First-principles data

CdI2-type SnSe<sub>2</sub>, ε<sub>biax</sub> = +1.5% in the (0001) plane | rev-vdW-DF2 | energy relative to the unstrained cell: 3.429 meV/atom | mean in-plane stress, positive in tension: 1.214 GPa
ordered PbZr<sub>0.5</sub>Ti<sub>0.5</sub>O<sub>3</sub> (I4/m), ε<sub>biax</sub> = +1% in the (110) plane | PET-OMat-S (machine-learned potential) | energy relative to the unstrained cell: 2.518 meV/atom | mean in-plane stress, positive in tension: 2.932 GPa
ordered Cd<sub>0.2</sub>Hg<sub>0.8</sub>Te (I-4m2), +1.5% biaxial strain in (100), no Poisson relaxation | Stillinger-Weber (force field) | energy relative to the unstrained cell: 4.443 meV/atom | mean in-plane stress, positive in tension: 1.381 GPa
ordered Zr<sub>0.125</sub>Ti<sub>0.875</sub>N (C2/m), ε<sub>biax</sub> = +0.5% in the (001) plane | GFN1-xTB (tight binding) | energy relative to the unstrained cell: 0.825 meV/atom | mean in-plane stress, positive in tension: 1.997 GPa
Cu1 Fe1 (P-6m2), ε<sub>biax</sub> = -3% in the (10-10) plane | MACE-MPA-0 (machine-learned potential) | energy relative to the unstrained cell: 14.19 meV/atom | mean in-plane stress, positive in tension: -6.801 GPa
TiO2(B) (C2/m), +1.5% uniaxial strain along [010], other dimensions held | GFN1-xTB (tight binding) | energy relative to the unstrained cell: 1.683 meV/atom | uniaxial stress, positive in tension: 3.331 GPa
Ti2Ta3Nb3C4 (P3m1), -1.5% uniaxial strain along [0001], other dimensions held | PET-OMat-S (machine-learned potential) | energy relative to the unstrained cell: 3.835 meV/atom | uniaxial stress, positive in tension: -6.025 GPa
ordered Ge<sub>2</sub>Sn<sub>0.5</sub>Si<sub>0.5</sub>N<sub>4</sub> (R3m), ε<sub>biax</sub> = -0.5% in the (0001) plane | PET-OMat-S+D3(BJ) (machine-learned potential) | energy relative to the unstrained cell: 0.920 meV/atom | mean in-plane stress, positive in tension: -2.885 GPa